DFT results

HSE06 hybrid DFT predicts that a (112̄0) slab of hexagonal Rb₂NaAs (P6₃/mmc) (thickness t = 10.8 Å) has an ionization energy of 2.8 eV. HISS gives Ni substituting for Co in monoclinic CaCoGa₄ (P2₁/m) (1 out of 4) a N(E) within ~0.4 eV of E_F of 0.308 states/eV per atom. vdW-DF-cx gives Bi substituting for Si (6-fold site) in benitoite-type BaSi₄O₉ (1 out of 8) a substitutional energy of 6.9 eV. PET-OMAD-S (machine-learned potential) predicts that a (100) slab of tetragonal Sc₂Pd₂Sn (P4/mbm) (thickness t = 3.7 Å) has an E_surf of 1.4 J/m². HSE06 hybrid DFT gives a neutral Rh vacancy (14-fold site) in YRh4Ga2Al (R-3m) (32-atom cell, from the pure elements) (remark: doubtful: it includes the strain energy of another functional's geometry) a defect formation enthalpy ΔH_f of 2.7 eV. evGW0@r2SCAN predicts that a sheet of In2TeSe (P-3m1) (2 layers) has a calculated direct band gap of 2.178 eV. HSE06 hybrid DFT gives the (11-20) surface of IrB (P-6m2) (7.5 Å film) a work function Φ of 5.5 eV. HSE06 hybrid DFT gives a (112̄0) slab of rhombohedral Ti₂WMoC₄ (R3m) (thickness t = 4.6 Å) (remark: doubtful: it includes the strain energy of another functional's geometry) an E_surf of 3.3 J/m². HISS predicts that Pt substituting for Ir in tetragonal IrNi₂ (I4/mmm) (5.88% Pt doping) has a N(E) within ~0.4 eV of E_F of 0.747 states/eV per atom. r2SCAN meta-GGA gives a neutral In monovacancy (site 1 of 2) in monoclinic Cu₂In₂SiS₆ (Cc) (supercell size: 44 atoms) an average outward relaxation of the first-neighbor shell around the defect of 0.084 Å and a maximum host-atom displacement of 1.193 Å. HISS predicts that Mn substituting for Ti in hexagonal ZrTiAs₂ (P6₃mc) (1 out of 8) has a N(E) within ~0.4 eV of E_F of 0.269 states/eV per atom, a spin polarisation near the Fermi level of 0.68 %, a M_tot per cell of 5.683 Bohr magnetons and a largest local spin magnetic moment μ_spin of 4.406 Bohr magnetons. HLE16 gives a neutral O vacancy (site 1 of 8) in MgZn3W4O16 (P2) (24-atom cell) a calculated maximum gap around the Fermi energy of 2.037 eV and a calculated energy separation between the highest filled and lowest empty states of 0.552 eV. SOGGA gives a (110) slab of cubic CaCuBi (F4̄3m) (thickness t = 4.7 Å) an ionization energy of 2.9 eV. r2SCAN+SOC gives Sn substituting for Ga in tetragonal GaAl₂AsSb₂ (I4̄m2) (1 out of 5) a substitutional energy of 1.4 eV. r2SCAN+rVV10 gives a (001) slab of orthorhombic CrRu₃ (Pmmn) (thickness t = 4.6 Å) an E_surf of 3.1 J/m². DFT (PBEsol) gives orthorhombic Zr₃ZnP (Cmcm) an a of 3.912 Å, a b lattice parameter of 10.25 Å, a lattice parameter c of 9.560 Å, a ρ_calc of 6.414 g cm⁻³, a mean nearest-neighbor separation of 2.573 Å and an avg. distance from Zr to its 4 NNs of 2.660 Å. r2SCAN+D3(BJ)-ATM+SOC predicts that a (100) slab of monoclinic YAgS₂ (C2/m) (thickness t = 13.0 Å) has an electron affinity of 2.6 eV. HSE06 hybrid DFT predicts that a (100) slab of orthorhombic MnFe₃Co (Imm2) (thickness t = 3.6 Å) has a total magnetic moment per atom of 3.0 μB per atom. HSE06 hybrid DFT gives Sn substituting for vanadium in monoclinic LaVO₄ (P2₁/c) (1 out of 4) an a of 6.847 Å, a b lattice parameter of 7.315 Å, a lattice parameter c of 8.296 Å, a mean dopant–neighbour distance over the 4 closest atoms of 1.972 Å and a lattice volume change on a per-atom basis of 2.976 %. OFR2 gives W substituting for Nb in L12 NbRu3 (Pm-3m) (1 in 8) (remark: doubtful: it includes the strain energy of another functional's geometry) a substitutional energy of 0.4 eV. vdW-DF3-opt1 gives a film, in (110) orientation, of Rb₃Bi (thickness t ≈ 10 Å) (remark: doubtful) a work function Φ of 2.8 eV. DFT-LDA predicts that a (010) slab of monoclinic Bi₃SbTe₆ (P2₁/m) (thickness t = 8.6 Å) has an ionization energy of 5.1 eV. r2SCAN meta-GGA gives rhombohedral BaNi₂Ge (R3̄m) a N(E) within ~0.2 eV of E_F of 0.720 states/eV per atom and an average v_F of 4.109 10⁵ m/s. HISS predicts that a (110) slab of monoclinic NaLiZnSe₂ (C2/m) (thickness t = 11.4 Å) has a calculated band gap of 3.2 eV. vdW-DF3-opt2 gives neutral Se on the S site (site 3 of 3) in triclinic In₅GaSe₃S₃ (P1) (36-site supercell, all Δμ = 0 relative to the elemental phases) (remark: doubtful: it includes the strain energy of another functional's geometry) a defect formation enthalpy ΔH_f of 0.2 eV. vdW-DF-C09 predicts that a (100) slab of tetragonal AgCu (P4/nmm) (thickness t = 5.7 Å) has a work function Φ of 4.2 eV. HSE06 hybrid DFT gives a (010) slab of monoclinic PbGe₂F₆ (C2/m) (thickness t = 6.9 Å) (remark: doubtful: the cells may differ in a second way, such as a distortion that only some of them made, so their differences needn't come from the stated change) an electron affinity of 2.0 eV. SG4 predicts that monoclinic ZrTi₄Ir (C2/m) has a calculated band gap of 0.0 eV. DFT-LDA gives orthorhombic SrAg₅Se₄ (Immm) a N(E) within ~0.2 eV of E_F of 0.455 states/eV per atom. revTPSS gives monoclinic Mg₂SeS₅ (C2/c) (remark: doubtful: it includes the strain energy of another functional's geometry) a formation energy per atom of -0.5 eV atom⁻¹. r2SCAN meta-GGA gives Zn substituting for N in AgBC4N4 (P-43m) (1 in 16) (remark: doubtful) a largest local spin magnetic moment μ_spin of 0.742 Bohr magnetons. DFT (PBEsol) predicts that Ta3Nb2C5 (Immm) has a formation energy per atom of -0.7 eV atom⁻¹.